First-principles data

PBEsol predicts that Sb substituting for S (site 4 of 4) in HfSnS4 (P21) (1 in 16) has an average distance from the dopant site to its 3 nearest neighbors of 2.540 Å and a relative change in volume per atom of 11.20 %.

r2SCAN+D3(BJ) predicts that an I_Te center in Mo₂S₂SeTe (P3m1, #156) (substituted fraction x = 1/4) (remark: doubtful) has an average distance from the dopant site to its 3 nearest neighbors of 2.780 Å.

PBE+D3(BJ) gives a P_S center (site 1 of 3) in Zr₂S₃Te (P3m1, #156) (+3% biaxial strain in the (0001) plane (indexed on the ordered cell), 16.7% P doping) an average distance from the dopant site to its 3 nearest neighbors of 2.569 Å and a relative change in volume per atom of -4.087 %.

PBEsol predicts that a Zn atom occupying a B lattice site in BBe2F2KO3 (No. 155) (on 1 of 4 sublattice sites) has an average distance from the dopant site to its 3 nearest neighbors of 1.830 Å and a relative change in volume per atom of 2.536 %.

rev-vdW-DF2 predicts that a Br_S center in Ga₂SeS (P6̄m2, #187) (Br doping level: 25%) has an average distance from the dopant site to its 3 nearest neighbors of 2.766 Å and a relative change in volume per atom of 1.748 %.

PBE+D3(BJ) predicts that a P_Te center in TaTe₂ (P6₃/mmc, #194) (substituted fraction x = 1/16) has an average distance from the dopant site to its 3 nearest neighbors of 2.455 Å.

rev-vdW-DF2 predicts that a P_Se center (site 2 of 2) in PdPtSe₄ (P2₁/c, #14) (substituted fraction x = 1/16) has an average distance from the dopant site to its 3 nearest neighbors of 2.374 Å and a relative change in volume per atom of -7.323 %.

rev-vdW-DF2 predicts that a Li_Ge center in orthorhombic GeS (Li doping level: 25%) has an average distance from the dopant site to its 3 nearest neighbors of 2.623 Å and a relative change in volume per atom of -11.18 %.